Simulation summary

transition-state theory on r2SCAN+rVV10 predicts that tricarbonyl(cycloheptatriene)molybdenum adsorbed on a full inhibitor layer of bis(dimethylamino)dimethylsilane (bound by SiMe2(NMe2)2 + H* → SiC4H12N* + C2H7N; 2.1 per nm²) on amorphous SiO2 with 4.1 OH per nm² (1.45 nm² cell) (remark: not checked against measurements; one patch of a glass that a learned potential made; the slab has a lower form; with estimated vibrations) has an Arrhenius activation energy of molecular desorption at 250 °C of 0.73 eV, a log10 of the prefactor of molecular desorption in s⁻¹ at 250 °C of 17.9, a decadic logarithm of the molecular desorption rate constant in s⁻¹ at 150 °C of 9.2, a decadic logarithm of the molecular desorption rate constant in s⁻¹ at 250 °C of 10.9 and a decadic logarithm of the molecular desorption rate constant in s⁻¹ at 350 °C of 12.0.

DFT (r2SCAN) predicts that a Zn atom (bonded to 4 O and 1 H; to 4 O without the defect; 2.02 Å from the defect) at interstitial H (charge -1; as H on metal; nearest metals Ga at 1.6 Å, Zn at 2.0 Å, Ga at 2.6 Å, Zn at 3.1 Å and In at 3.2 Å) in a-InGaZnO₄ at a low density of 5.53 g/cm³ (remark: not checked against measurements; a learned potential made the glass; usually not the lowest form at this charge; without the cell's charged background, about 0.2 eV higher per unit of positive charge; with the core hole its sign may differ) has an initial-state contribution to the Zn 1s binding energy shift from the average over Zn atoms in the defect-free film of 0.10 eV and a Zn 1s binding energy shift without final-state effects, relative to the same atom in the absence of the defect of -0.04 eV.

DFT (r2SCAN) predicts that O at the Σ5 (310)[001] symmetric tilt grain boundary in bcc Mo (interstitial, 3.19 solute atoms per nm²) has a min. O-Mo interatomic distance, d_min of 2.10 angstrom, a Bader-analysis charge state of the oxygen solute (negative = electrons gained) of -1.25 e and a change in grain boundary normal expansion with respect to the clean boundary of 0.09 angstrom.

binary-encounter-Bethe (BEB) theory on Hartree-Fock orbitals with an ωB97M-V threshold predicts that gaseous HfCp2Br2 (name: dibromobis(cyclopentadienyl)hafnium) (remark: not checked against measurements; Hartree-Fock's electronic state may differ from DFT's) has a Maxwellian electron-impact ionization rate coefficient at T_e = 2 eV of 1.2e-15 m³/s, a Maxwellian electron-impact ionization rate coefficient at T_e = 3 eV of 8.8e-15 m³/s, a Maxwellian electron-impact ionization rate coefficient at T_e = 5 eV of 5.1e-14 m³/s and a Maxwellian electron-impact ionization rate coefficient at T_e = 10 eV of 2.4e-13 m³/s.